Computed values

Na4Ga2S5 in P21/c, no. 14 by r2SCAN shifted to the HSE06 gap → refractive index at 589 nm (at 32° from c) 2.10, refractive index at 589 nm (along b) 2.12, refractive index at 589 nm (at 33° from a) 2.17
LaZr in Pbcm by r2SCAN → absorption of a small sphere in water (400 to 700 nm) 13 μm²/μm³, absorption of a small sphere in water (700 to 1350 nm) 3.6 μm²/μm³
AgCd2AlS4 in I-42m, no. 121 by r2SCAN → field gradient Vzz (Ag) 6.38 ×10²¹ V/m², field gradient's asymmetry (Ag) 0.00, field gradient Vzz (Cd) -0.27 ×10²¹ V/m², field gradient's asymmetry (Cd) 0.00, field gradient Vzz (Al) 0.047 ×10²¹ V/m², field gradient's asymmetry (Al) 0.00
TaNbW4Mo2 in P-4m2, no. 115 by r2SCAN → energy of formation -0.10 eV per atom
TiNiPdSn in F-43m, no. 216 by r2SCAN → nearest neighbours (Ni–Sn) 2.71 Å, nearest neighbours (Ti–Ni) 2.71 Å, nearest neighbours (Ti–Pd) 2.71 Å
Sr2ScWO6 in R-3 by r2SCAN+U → elastic constant (C15) -6.7 GPa
Na3Sc2PuS6 in C2/m by HSE06 → calculated least direct gap 2.40 eV
AgAu4Zn8 in Pmm2, no. 25 by r2SCAN → states at Fermi level with spin-orbit coupling 0.25 per eV per atom
RbNaCd2Cl6 in C2/c, no. 15 by r2SCAN+rVV10 → mean Bader basin volume (Rb) 27.8 Å³, mean Bader basin volume (Na) 9.4 Å³, mean Bader basin volume (Cd) 20.3 Å³, mean Bader basin volume (Cl) 36.3 Å³
Rb3K4AgCl8 in C2/m, no. 12 by r2SCAN+SOC → r2SCAN gap with the coupling 3.78 eV
CaPd2Al9 in I41/amd, no. 141 by r2SCAN → interband ε2 (0.5 eV) 129, interband ε2 (0.75 eV) 98, interband ε2 (1 eV) 65, interband ε2 (1.25 eV) 48, interband ε2 (1.5 eV) 39, interband ε2 (2 eV) 28
CaMg14CrO16 in Pmmm, no. 47 by r2SCAN+U → hole mass (along a) 2.2 m_e
Ga2GeO5 in Pnnm, no. 58 by r2SCAN → electron mass (along c) 0.31 m_e, electron mass (along b) 0.33 m_e, electron mass (along a) 0.33 m_e
ScZrFeSi2 in C2/m by r2SCAN → volume 16.3 Å³ per atom
SrAuZn2Sn in Imm2, no. 44 by r2SCAN → energy of formation -0.47 eV per atom
Na2PdTe2 in Cmc21, no. 36 by r2SCAN+rVV10 → calculated least direct gap 1.22 eV, calculated band gap with spin-orbit coupling 0.62 eV